Computed values

Within r²SCAN, the 13 O atoms (those within 4 Å of the defect) at interstitial H (charge -1; as H on metal; nearest metals Ga at 1.5 Å, Ga at 2.5 Å, Ga at 3.0 Å, Ga at 3.1 Å and Ga at 3.3 Å) in amorphous ternary oxide containing indium and gallium in a mole ratio of 1 to 2 (remark: not checked against measurements; a learned potential made the glass; usually not the lowest form at this charge; without the cell's charged background, about 0.2 eV higher per unit of positive charge) is found to have an average defect-induced change in the initial-state O 1s binding energy of the same atoms of -0.11 eV.
The 14 non-hydroxyl O atoms (those within 4 Å of the defect) at interstitial H (charge -1; as a hydroxyl; nearest metals Ga at 2.4 Å, Zn at 2.4 Å, Zn at 2.5 Å, Ga at 3.0 Å and Ga at 3.4 Å) in amorphous Ga-Zn oxide (Ga:Zn = 2:1) was studied in r²SCAN (remark: not checked against measurements; a learned potential made the glass; metals trap two of the electrons; includes a lasting rearrangement of the glass; without the cell's charged background, about 0.2 eV higher per unit of positive charge), where its average defect-induced change in the initial-state O 1s binding energy of the same atoms equals 0.09 eV.
The 13 O atoms (those within 4 Å of the defect) at an O vacancy holding one H (charge +1; as H on metal; the missing O was bonded to 3 Ga; nearest metals Ga at 1.9 Å, Ga at 1.9 Å, Ga at 2.2 Å, Ga at 3.2 Å and Ga at 3.4 Å) in amorphous Ga2O3 was studied in r²SCAN (remark: not checked against measurements; a learned potential made the glass; without the cell's charged background, about 0.2 eV higher per unit of positive charge), where its average defect-induced change in the initial-state O 1s binding energy of the same atoms equals 0.22 eV.
Within r²SCAN, the 9 non-hydroxyl O atoms (those within 4 Å of the defect) at interstitial H (charge +1; as a hydroxyl; nearest metals Zn at 2.4 Å, In at 2.5 Å, In at 2.6 Å, In at 2.7 Å and Zn at 2.8 Å) in amorphous ternary oxide containing indium and zinc in a mole ratio of 2 to 1 (remark: not checked against measurements; a learned potential made the glass; without the cell's charged background, about 0.2 eV higher per unit of positive charge) is found to have an average defect-induced change in the initial-state O 1s binding energy of the same atoms of 0.14 eV.
The 11 O atoms (those within 4 Å of the defect) at interstitial H (charge -1; as H on metal; nearest metals Zn at 1.6 Å, Zn at 1.7 Å, Zn at 2.8 Å, Zn at 2.8 Å and Ga at 3.0 Å) in In-Ga-Zn oxide (amorphous, 2:1:3 metal atomic ratio) was studied in r²SCAN (remark: not checked against measurements; a learned potential made the glass; usually not the lowest form at this charge; without the cell's charged background, about 0.2 eV higher per unit of positive charge), where its average defect-induced change in the initial-state O 1s binding energy of the same atoms equals -0.21 eV.
Within r²SCAN, the 17 O atoms (those within 4 Å of the defect) at an O vacancy holding two H (charge 0; as two H on metals; the missing O was bonded to 3 In and 1 Ga; nearest metals Ga at 2.1 Å, In at 2.2 Å, In at 2.2 Å, In at 2.3 Å and In at 3.6 Å) in amorphous ternary oxide containing indium and gallium in a mole ratio of 3 to 1 (remark: not checked against measurements; a learned potential made the glass) is found to have an average defect-induced change in the initial-state O 1s binding energy of the same atoms of 0.01 eV.
The 13 O atoms (those within 4 Å of the defect) at interstitial H (charge -1; as H on metal; nearest metals In at 1.9 Å, In at 2.0 Å, Ga at 3.0 Å, Ga at 3.2 Å and In at 3.4 Å) in In-Ga-Zn oxide (amorphous, 2:3:1 metal atomic ratio) was studied in r²SCAN (remark: not checked against measurements; a learned potential made the glass; the structure isn't a minimum in HSE06; usually not the lowest form at this charge; without the cell's charged background, about 0.2 eV higher per unit of positive charge), where its average defect-induced change in the initial-state O 1s binding energy of the same atoms equals -0.11 eV.
Within r²SCAN, the 18 O atoms (those within 4 Å of the defect) at an O vacancy with one H 2.5 Å away (charge -1; as H on metal; the missing O was bonded to 3 In and 1 Zn; the metals nearest to the vacant site are In at 1.6 Å, In at 1.8 Å, Zn at 2.7 Å, In at 2.7 Å and In at 3.3 Å) in amorphous In-Ga-Zn oxide (In:Ga:Zn = 5:1:3) (remark: not checked against measurements; a learned potential made the glass; metals trap two of the electrons, and in HSE06 such forms are almost never as stable as charge +1; without the cell's charged background, about 0.2 eV higher per unit of positive charge) is found to have an average defect-induced change in the initial-state O 1s binding energy of the same atoms of -0.15 eV.
The 16 O atoms (those within 4 Å of the defect) at an O vacancy holding two H (charge 0; as two H on metals; the missing O was bonded to 1 Ga and 3 Zn; nearest metals Ga at 1.8 Å, Zn at 2.0 Å, Zn at 2.7 Å, Zn at 2.8 Å and Zn at 3.1 Å) in amorphous ternary oxide containing gallium and zinc in a mole ratio of 1 to 5 was studied in r²SCAN (remark: not checked against measurements; a learned potential made the glass), where its average defect-induced change in the initial-state O 1s binding energy of the same atoms equals 0.10 eV.
Within r²SCAN, the 15 O atoms (those within 4 Å of the defect) at an O vacancy holding one H (charge -1; as H on metal; the missing O was bonded to 2 Ga and 1 Zn; nearest metals Ga at 1.6 Å, Zn at 1.7 Å, Ga at 1.9 Å, Ga at 2.9 Å and Zn at 3.4 Å) in In-Ga-Zn oxide (amorphous, 1:3:2 metal atomic ratio) (remark: not checked against measurements; a learned potential made the glass; it may ionize in a larger cell; metals trap two of the electrons, and in HSE06 such forms are almost never as stable as charge +1; without the cell's charged background, about 0.2 eV higher per unit of positive charge) is found to have an average defect-induced change in the initial-state O 1s binding energy of the same atoms of -0.18 eV.
The 12 non-hydroxyl O atoms (those within 4 Å of the defect) at interstitial H (charge -1; as a hydroxyl; nearest metals Zn at 2.3 Å, Zn at 2.4 Å, Ga at 2.6 Å, Zn at 2.6 Å and In at 3.0 Å) in In-Ga-Zn oxide (amorphous, 1:3:6 metal atomic ratio) was studied in r²SCAN (remark: not checked against measurements; a learned potential made the glass; metals trap two of the electrons, and in HSE06 such forms are almost never as stable as charge +1; includes a lasting rearrangement of the glass; without the cell's charged background, about 0.2 eV higher per unit of positive charge), where its average defect-induced change in the initial-state O 1s binding energy of the same atoms equals -0.24 eV.
Within r²SCAN, the 10 non-hydroxyl O atoms (those within 4 Å of the defect) at interstitial H (charge +1; as a hydroxyl; nearest metals Zn at 2.2 Å, Zn at 2.3 Å, Zn at 2.5 Å, Zn at 2.8 Å and Zn at 2.9 Å) in amorphous ternary oxide containing indium and zinc in a mole ratio of 1 to 5 (remark: not checked against measurements; a learned potential made the glass; without the cell's charged background, about 0.2 eV higher per unit of positive charge) is found to have an average defect-induced change in the initial-state O 1s binding energy of the same atoms of 0.18 eV.
The 13 O atoms (those within 4 Å of the defect) at interstitial H (charge -1; as H on metal; nearest metals Ga at 1.5 Å, In at 2.3 Å, Ga at 2.3 Å, Ga at 3.5 Å and Ga at 3.5 Å) in amorphous In-Ga oxide (In:Ga = 1:5) was studied in r²SCAN (remark: not checked against measurements; a learned potential made the glass; usually not the lowest form at this charge; includes a lasting rearrangement of the glass; without the cell's charged background, about 0.2 eV higher per unit of positive charge), where its average defect-induced change in the initial-state O 1s binding energy of the same atoms equals -0.17 eV.
Within r²SCAN, the 13 O atoms (those within 4 Å of the defect) at an O vacancy holding one H (charge -1; as H on metal; the missing O was bonded to 5 Zn; nearest metals Zn at 1.8 Å, Zn at 1.9 Å, Zn at 2.1 Å, Zn at 2.2 Å and Zn at 2.3 Å) in amorphous ternary oxide containing indium and zinc in a mole ratio of 1 to 2 (remark: not checked against measurements; a learned potential made the glass; it may ionize in a larger cell; metals trap two of the electrons, and in HSE06 such forms are almost never as stable as charge +1; without the cell's charged background, about 0.2 eV higher per unit of positive charge) is found to have an average defect-induced change in the initial-state O 1s binding energy of the same atoms of -0.04 eV.
The model's 37 O atoms bonded to three Hf in the amorphous HfO2 in a stack of amorphous InGaZn4O7 capped with amorphous HfO2 was studied in PBEsol on HSE06 geometries (remark: atoms' shifts narrowly missed their lab check; one small model of the interface), where its average O 1s binding-energy shift in the initial-state approximation, referenced to the mean of the oxygen atoms inside the amorphous HfO2 equals -0.05 eV, its minimum initial-state O 1s core-level shift relative to the mean line inside the amorphous HfO2 equals -0.42 eV and its maximum initial-state O 1s XPS chemical shift, measured from the mean peak position inside the amorphous HfO2 equals 0.39 eV.
Within r²SCAN, the 12 O atoms (those within 4 Å of the defect) at an O vacancy (charge +2; the missing O was bonded to 4 In; nearest metals In at 2.2 Å, In at 2.2 Å, In at 2.4 Å, In at 2.4 Å and In at 3.0 Å) in amorphous In-Zn oxide (In:Zn = 5:1) (remark: not checked against measurements; a learned potential made the glass; without the cell's charged background, about 0.2 eV higher per unit of positive charge) is found to have an average defect-induced change in the initial-state O 1s binding energy of the same atoms of 0.17 eV.